## La2O3 glass, reaction La-O + H2 → La-H + H-O of one molecule with one La-O bond, for one 2.31 Å La–O linkage taken as typical, its attacked La having 5 bonds to O and its outgoing O bridging 4 La at 98°, 103° and 124° to the linkage
PBE0-D3(BJ) on r²SCAN+rVV10 geometries results
remark: not checked against measurements; a learned potential made the glass; other bonds change too; the search is unsure in glasses with a metal
ΔE(free molecule + empty glass → pre-reaction complex): 0.53 eV

## fluorosilicate glass (SiOF) with 7 atomic percent fluorine (model composition Si36F8O68), reaction Si-O + H2S → Si-SH + H-O of one molecule with one Si-O bond, cleavage of one 1.62 Å bond selected for a low-lying TS, attacked Si coordinated to 1 F and 3 O, departing O to 2 Si, bond angle 122° at that O
PBE0-D3(BJ) on r²SCAN+rVV10 geometries results
remark: not checked against measurements; the glass is a bond-switching model
ΔE(free molecule + empty glass → pre-reaction complex): -0.05 eV

## BPSG (Si28B6P4O75 model, Si:B:P = 14:3:2), reaction B-O + CH3OH → B-OCH3 + H-O of one molecule with one B-O bond, for cleavage of one 1.35 Å bond chosen for its low final-state energy, with attack on B bound to 3 O and the leaving O bridging 1 B and 1 Si at 155°
PBE0-D3(BJ) on r²SCAN+rVV10 geometries results
remark: not checked against measurements; the glass is a bond-switching model
ΔE(free molecule + empty glass → pre-reaction complex): -0.67 eV

## ZnSnO3 glass, reaction Sn-O + H2O → Sn-OH + H-O of one molecule with one Sn-O bond, a 2.29-Å bond chosen so that the product is low in energy, with 6 O on the attacked Sn and 2 Zn plus 2 Sn on the leaving O at 97°, 102° and 133° to the bond
r²SCAN+rVV10 results
remark: not checked against measurements; a learned potential made the glass; the search is unsure in glasses with a metal
ΔE(free molecule + empty glass → pre-reaction complex): -0.59 eV